Simulation summary

amorphous phase of In-Ga-Zn-O with 2:1:3 cation stoichiometry, In atom (neighbours O at 2.05, 2.06, 2.11, 2.23 and 2.63 Å; nearest metal In at 3.30 Å; 7.67 Å from the defect) at an O vacancy holding one H (charge 0; as H on metal; the missing O was bonded to 3 In and 1 Zn; nearest metals In at 2.0 Å, In at 2.1 Å, Zn at 2.4 Å, Zn at 3.2 Å and Zn at 3.2 Å) by HSE06 on r²SCAN geometries (remark: not checked against measurements; a learned potential made the glass; it may ionize in a larger cell; this method's Ga and In couplings were 30 to 70% too small in two measured radicals; the isotropic part lacks core polarization; this form is never the stable one in HSE06) → isotropic part of the ¹¹⁵In hyperfine tensor 68.0 MHz, ¹¹⁵In hyperfine interaction along the principal axis of weakest coupling 67.0 MHz, intermediate-magnitude principal value of the ¹¹⁵In hyperfine tensor 67.0 MHz, largest-magnitude principal value of the ¹¹⁵In hyperfine tensor 69.0 MHz
MeCHO adsorbed on Si(100)-(2×1), with one OH and one H on each dimer, and every OH on the same side of the row, coverage 0.85 per nm², reacted: its O on 1 Si, 1 of its C on 1 Si, inserted into a surface bond, and in the surface 1 Si-Si bond opened by HSE06-D3//r²SCAN+rVV10 (remark: not checked against measurements; other products may be lower) → energy change on reactive adsorption of the gas-phase molecule (negative if exothermic) -1.73 eV
Ru(0001) (clean surface), reaction Ru(tmm)(CO)3 → C7H5O3Ru* + H* (by C-H scission; Ru(tmm)(CO)3 = tricarbonyl(trimethylenemethane)ruthenium) at a full inhibitor layer of 3-hexyne (bound by hexyne → C6H9* + ½ H2; 3.2 per nm²), less one molecule per cell,, 10 Pa gas pressure, 1.57 nm² cell by transition-state theory on optB88-vdW//r²SCAN+rVV10 (remark: not checked against measurements; assumes that the H is carried off; with estimated vibrations) → log10 of the site-normalized net reaction rate in s⁻¹ at 150 °C, with competing channels neglected -10.9, log10 of the site-normalized net reaction rate in s⁻¹ at 250 °C, with competing channels neglected -9.0, log10 of the site-normalized net reaction rate in s⁻¹ at 350 °C, with competing channels neglected -7.8
amorphous phase of In-Ga-Zn-O with 1:3:6 cation stoichiometry, O atom (neighbours Ga at 1.89 Å (which has 5 O), Ga at 1.90 Å (3 O), In at 2.16 Å (6 O), Zn at 2.32 Å (5 O); 3.0 Å from the defect) at an O vacancy holding one H (charge 0; as H on metal; the missing O was bonded to 1 Ga and 2 Zn; nearest metals Ga at 1.7 Å, Zn at 1.8 Å, Zn at 2.2 Å, Zn at 2.6 Å and Ga at 3.2 Å) by HSE06 on r²SCAN geometries (remark: not checked against measurements; a learned potential made the glass; this form is never the stable one in HSE06) → ¹⁷O isotropic hyperfine coupling constant -39.7 MHz, ¹⁷O hyperfine tensor eigenvalue closest to zero -32.7 MHz, principal ¹⁷O HFCC (middle in magnitude) -32.9 MHz, ¹⁷O hyperfine tensor eigenvalue of greatest magnitude -53.4 MHz
parallel H-MoTe2 bilayer switching from AbA BcB to AbA CaC stacking by interlayer sliding, under a normal load of 4 GPa, stacking sequence read from the bottom, uppercase = anion by DFT (LDA) (remark: not checked against measurements) → 2D elastic stiffness c11 (single layer) 96.5 N/m, 2D elastic stiffness c12 (single layer) 20.2 N/m
perovskite SrTiO3 with 4 Ca for Sr in 8 formula units, one quasi-random cell, (001) film at -3% biaxial strain, space group P42mc, pseudocubic axes a ≤ b, single domain at 0 K and fixed strain by DFT-PBEsol (remark: the same calculation in r2SCAN+rVV10 missed its lab check; the perovskite cell's tilts and polarity may come from its cation order; for one orientation of the dopants; the cell is polar, so this may be a frozen ferroelectric's response; omits the quantum motion that keeps real SrTiO3 non-polar) → mean zero-frequency dielectric permittivity ε(0) 44.3, out-of-plane ε(0) 27.2, static dielectric constant along a 52.9, ε_b(0) 52.9, static permittivity ε_c 27.2
α-cristobalite SiO2(101) surface with 2.4 OSi(CH3)3 and 2.4 OH groups per nm², C atom (in C5H2F6O2; bonded to H and 2 C) of reacted hexafluoroacetylacetone (enol) (turned into C6H5F6O2 (with CH3 from the slab, on Si)), adsorbed at an areal density of 0.61/nm² by r²SCAN on r²SCAN+rVV10 geometries (remark: one of several forms of this termination; other products may be lower) → C Bader charge (ground state) 0.15 e, net Bader charge of the core-ionized carbon atom, core-hole charge included -1.20 e, adsorbate's uptake of Bader electrons in response to core ionisation (overstates the charge transfer) 0.21
the aqueous cleavage of the Si-C bond of SiF3-CH3 (a cluster model of a low-k organosilicate) by HF2⁻, 2 further explicit waters, etchant at 1 mol/L, associative path by LC-ωPBE-D3(BJ)/SMD//B3LYP-D4 (remark: this method missed its lab check) → free energy of activation ΔG_act (25 °C, max. rise from reactants or any prior minimum) 125.6 kJ/mol, log10 of the Eyring rate constant per bond (s⁻¹) at 25 °C and 1 M etchant -9.2